Compound, Space group, Case, Theory, Remark, Result
Lu2S2Te, Immm, "(010) surface, 13.1 Å film", r2SCAN+D3(BJ)-ATM+SOC, doubtful: it includes the strain energy of another functional's geometry, E_surf 0.58 J m-2
ScRhPtIn, -, "(100) film, about 11 Å thick, with Sn for the outermost In", PBEsol, doubtful, density of states N(E) averaged over approximately E_F ± 0.2 eV 0.478 states/eV per atom
Pd3C, P6322, -, WC, -, calculated energy gap 0.00 eV
CrLaCl3F3, Fmm2, -, PBEsol+U, doubtful, directional harmonic mean hole mass ⟨1/m_h*⟩⁻¹ 1.606 m_e
Ga2Au2Ba, I4/mmm, "neutral Ga vacancy, 25-atom cell, from the pure elements", r2SCAN+SOC, doubtful: it includes the strain energy of another functional's geometry, formation enthalpy 0.95 eV
Mn2Ge, P-62m, -, PBEsol, without LO-TO splitting, top zone-centre optical mode 330 1/cm
Ag3Co5, Imm2, -, PBEsol, -, density of states N(E) averaged over approximately E_F ± 0.2 eV 1.034 states/eV per atom; degree of spin polarisation around E_F -68.94 %; isotropic shear modulus μ (Hill approximation) 54.86 GPa; Young's modulus E in the Hill approximation 148.9 GPa; largest atomic spin magnetic moment 1.760 μB; Voigt-Reuss-Hill Poisson ratio ν_VRH 0.357
PtRu2Ti3, P4/mmm, -, PET-OMat-S (machine-learned potential), without LO-TO splitting, top zone-centre optical mode 291 1/cm